- 4H-SiC in P63mc, Mn on Si's site, 4H polytype, quasi-cubic (k) Si site, charge -1, 4 unpaired electrons, no free-carrier scattering, 1e20 defects/cm³, averaged over directions: HSE06 (partly with r²SCAN force constants) + T-matrix and Boltzmann transport (remark: the same calculation in r2SCAN missed its lab check on dopants that give free carriers; the defect's scattering is probably a little low; leaves out scattering by the defect's spin or reorientation; rough, as its electronic state depends on the k-points) lattice contribution to thermal conductivity at 300 K including boundary scattering with L<sub>b</sub> = 20 nm 24.1 W/(m·K), lattice contribution to thermal conductivity at 300 K including boundary scattering with L<sub>b</sub> = 100 nm 48.0 W/(m·K), lattice contribution to thermal conductivity at 300 K including boundary scattering with L<sub>b</sub> = 1000 nm 81.6 W/(m·K)
- zinc-blende BN, Zn at an interstitial site (Zn<sub>i</sub>), neutral point defects, number density 1·10²⁰ cm⁻³: r²SCAN + T-matrix and Boltzmann transport (remark: this method missed its lab check) lattice contribution to thermal conductivity at 300 K including boundary scattering with L<sub>b</sub> = 20 nm 47.0 W/(m·K), lattice contribution to thermal conductivity at 300 K including boundary scattering with L<sub>b</sub> = 100 nm 93.0 W/(m·K), lattice contribution to thermal conductivity at 300 K including boundary scattering with L<sub>b</sub> = 1000 nm 136 W/(m·K)
- AlN, As at an interstitial site (As<sub>i</sub>), charge state 0, 1 unpaired electron, isotropic average: PBEsol (partly with r²SCAN force constants) + T-matrix and Boltzmann transport (remark: the same calculation in r2SCAN missed its lab check; leaves out scattering by the defect's spin or reorientation) κ<sub>ph</sub> (T = 300 K, n<sub>def</sub> = 1 × 10¹⁷ cm⁻³) 310 W/(m·K), phonon thermal conductivity at 300 K and a defect density of 1 × 10¹⁸ cm⁻³ 291 W/(m·K), 300 K lattice thermal conductivity at a defect density of 1E19 cm-3 214 W/(m·K), lattice thermal conductivity κ<sub>L</sub> (300 K, 1e20 defects/cm³) 88.5 W/(m·K)
- sapphire (Al<sub>2</sub>O<sub>3</sub>), Co at an interstitial site (Co<sub>i</sub>), charge state +1, 2 unpaired electrons, free-carrier scattering neglected, defect concentration 1 × 10²⁰ cm⁻³: HSE06 (partly with r²SCAN force constants) + T-matrix and Boltzmann transport (remark: the same calculation in r2SCAN missed its lab check on dopants that give free carriers; the defect's scattering is probably a little low; leaves out scattering by the defect's spin or reorientation) 300 K lattice thermal conductivity k<sub>⊥c</sub> 28.3 W/(m·K), κ<sub>L</sub> ∥ c at 300 K 29.9 W/(m·K)
- β-Ga2O3 in C2/m, Be on Ga's site, tetrahedral Ga site, charge +1, no free-carrier scattering, 1e20 defects/cm³, averaged over directions: PBEsol (partly with r²SCAN force constants) + T-matrix and Boltzmann transport (remark: the same calculation in r2SCAN missed its lab check on dopants that give free carriers) LTC at 300 K with the defect modelled solely by its mass difference ΔM 16.2 W/(m·K)
- GaN, Mn atom occupying a Ga lattice site (MnGa), charge state +2, 2 unpaired electrons, free-carrier scattering neglected, defect concentration 1 × 10²⁰ cm⁻³: r²SCAN + T-matrix and Boltzmann transport (remark: this method missed its lab check on dopants that give free carriers; the defect's scattering is probably a little low; leaves out scattering by the defect's spin or reorientation; the change in the bonds probably reaches beyond the atoms calculated) 300 K lattice thermal conductivity k<sub>⊥c</sub> 159 W/(m·K), κ<sub>L</sub> ∥ c at 300 K 152 W/(m·K)
- GaInO<sub>4</sub>Zn in R3m, Mn atom occupying a Ga lattice site (MnGa), ordered model, q = 0, 4 unpaired e⁻, defect density 1e20 cm⁻³, orientational average: HSE06 (partly with r²SCAN force constants) + T-matrix and Boltzmann transport (remark: the same calculation in r2SCAN missed its lab check; leaves out scattering by the defect's spin or reorientation; the real, disordered material conducts heat much less well) lattice contribution to thermal conductivity at 300 K including boundary scattering with L<sub>b</sub> = 20 nm 5.74 W/(m·K), lattice contribution to thermal conductivity at 300 K including boundary scattering with L<sub>b</sub> = 100 nm 10.4 W/(m·K), lattice contribution to thermal conductivity at 300 K including boundary scattering with L<sub>b</sub> = 1000 nm 17.3 W/(m·K)
- Si, substitutional W (WSi), charge state -1, 1 unpaired electron, free-carrier scattering neglected: r²SCAN + T-matrix and Boltzmann transport (remark: this method missed its lab check on dopants that give free carriers; leaves out scattering by the defect's spin or reorientation; rough, as it's largely extrapolated to long waves; sensitive to a small gap between the defect's levels) k<sub>L</sub> (300 K, defect conc. 1e21 cm⁻³) 15.7 W/(m·K)
- zinc-blende GeSi, Au atom occupying a Ge lattice site (AuGe), ordered model, q = +1, n<sub>def</sub> = 1×10²⁰ cm⁻³, without phonon-carrier scattering: r²SCAN + T-matrix and Boltzmann transport (remark: this method missed its lab check on dopants that give free carriers; rough, as its electronic state depends on the k-points; the real, disordered material conducts heat much less well) lattice contribution to thermal conductivity at 300 K including boundary scattering with L<sub>b</sub> = 20 nm 6.53 W/(m·K), lattice contribution to thermal conductivity at 300 K including boundary scattering with L<sub>b</sub> = 100 nm 11.1 W/(m·K), lattice contribution to thermal conductivity at 300 K including boundary scattering with L<sub>b</sub> = 1000 nm 14.4 W/(m·K)
- cubic In<sub>2</sub>O<sub>3</sub>, N at an interstitial site (N<sub>i</sub>), charge state +3, free-carrier scattering neglected: PBEsol (partly with r²SCAN force constants) + T-matrix and Boltzmann transport (remark: the same calculation in r2SCAN missed its lab check on dopants that give free carriers; the defect's scattering is probably a little low; rough, as an atom is too loosely held to be harmonic) κ<sub>ph</sub> (T = 300 K, n<sub>def</sub> = 1 × 10¹⁷ cm⁻³) 12.8 W/(m·K), phonon thermal conductivity at 300 K and a defect density of 1 × 10¹⁸ cm⁻³ 12.7 W/(m·K), 300 K lattice thermal conductivity at a defect density of 1E19 cm-3 12.0 W/(m·K), lattice thermal conductivity κ<sub>L</sub> (300 K, 1e20 defects/cm³) 8.89 W/(m·K)
- tetragonal rutile O<sub>2</sub>Sn, Se atom occupying an O lattice site (SeO), neutral charge state, relaxed off-site Se, defect density 1e20 cm^-3, orientation-averaged: r²SCAN + T-matrix and Boltzmann transport (remark: this method missed its lab check) LTC at 300 K with the defect modelled solely by its mass difference ΔM 42.1 W/(m·K), lattice thermal conductivity at 300 K with defect scattering from force-constant changes only 33.5 W/(m·K)
- SeZn, F atom occupying a Se lattice site (FSe), charge state +1, off-center F, free-carrier scattering neglected, defect concentration 1×10²⁰ cm⁻³: PBEsol (partly with r²SCAN force constants) + T-matrix and Boltzmann transport (remark: the same calculation in r2SCAN missed its lab check on dopants that give free carriers; the defect's scattering is probably a little low; rough, as a distortion around the defect is nearly unstable) lattice thermal conductivity at 300 K with defect scattering from force-constant changes only 8.47 W/(m·K)
- AsIn, Co atom occupying an In lattice site (CoIn), charge state -1, 3 unpaired electrons, free-carrier scattering neglected, defect concentration 1 × 10²⁰ cm⁻³: HSE06 (partly with r²SCAN force constants) + T-matrix and Boltzmann transport (remark: the same calculation in r2SCAN missed its lab check on dopants that give free carriers; the defect's scattering is probably a little low; leaves out scattering by the defect's spin or reorientation) lattice thermal conductivity at 300 K with defect scattering from force-constant changes only 23.8 W/(m·K)
- AsGa, Au atom occupying a Ga lattice site (AuGa), 1×10^20 uncharged defects per cm³, each with 2 unpaired electrons: HSE06 (partly with r²SCAN force constants) + T-matrix and Boltzmann transport (remark: the same calculation in r2SCAN missed its lab check; leaves out scattering by the defect's spin or reorientation; rough, as its electronic state depends on the k-points) LTC at 300 K with the defect modelled solely by its mass difference ΔM 27.3 W/(m·K), lattice thermal conductivity at 300 K with defect scattering from force-constant changes only 19.7 W/(m·K)
- Ge, substitutional Mn (MnGe), 1×10^20 uncharged defects per cm³, each with 3 unpaired electrons: r²SCAN + T-matrix and Boltzmann transport (remark: this method missed its lab check; leaves out scattering by the defect's spin or reorientation) lattice contribution to thermal conductivity at 300 K including boundary scattering with L<sub>b</sub> = 20 nm 6.38 W/(m·K), lattice contribution to thermal conductivity at 300 K including boundary scattering with L<sub>b</sub> = 100 nm 11.5 W/(m·K), lattice contribution to thermal conductivity at 300 K including boundary scattering with L<sub>b</sub> = 1000 nm 17.5 W/(m·K)
- monoclinic HfO2 in P21/c, interstitial As, charge +3, no free-carrier scattering, 1e20 defects/cm³, averaged over directions: PBEsol (partly with r²SCAN force constants) + T-matrix and Boltzmann transport (remark: the same calculation in r2SCAN missed its lab check on dopants that give free carriers; the defect's scattering is probably a little low; the host's anharmonic force constants fit less well than usual) lattice contribution to thermal conductivity at 300 K including boundary scattering with L<sub>b</sub> = 20 nm 4.14 W/(m·K), lattice contribution to thermal conductivity at 300 K including boundary scattering with L<sub>b</sub> = 100 nm 6.04 W/(m·K), lattice contribution to thermal conductivity at 300 K including boundary scattering with L<sub>b</sub> = 1000 nm 8.35 W/(m·K)
- β-N<sub>4</sub>Si<sub>3</sub> in P6<sub>3</sub>/m, Hf atom occupying a Si lattice site (HfSi), direction-averaged, defect charge -2, carrier-phonon scattering not included: PBEsol (partly with r²SCAN force constants) + T-matrix and Boltzmann transport (remark: the same calculation in r2SCAN missed its lab check on dopants that give free carriers; the defect's scattering is probably a little low; rough, as it's largely extrapolated to long waves; this method makes the pure crystal's conductivity far too high) k<sub>L</sub> (300 K, defect conc. 1e21 cm⁻³) 12.7 W/(m·K)
- C in Fd-3m, Mg at an interstitial site (Mg<sub>i</sub>), [defect] = 1×10²⁰ cm⁻³, q = -2, ignoring scattering from mobile carriers: PBEsol (partly with r²SCAN force constants) + T-matrix and Boltzmann transport (remark: the same calculation in r2SCAN missed its lab check on dopants that give free carriers; from a small supercell, whose images affect the defect strongly) κ<sub>lat</sub> at 300 K with defect-induced IFC changes alone (defect mass set to zero) 526 W/(m·K)
- wurtzite ZnO in P63mc, Sb on Zn's site, charge +2, 1 unpaired electron, no free-carrier scattering, 1e20 defects/cm³, averaged over directions: r²SCAN + T-matrix and Boltzmann transport (remark: this method missed its lab check on dopants that give free carriers; the defect's scattering is probably a little low; leaves out scattering by the defect's spin or reorientation) lattice thermal conductivity at 300 K with defect scattering from force-constant changes only 19.1 W/(m·K)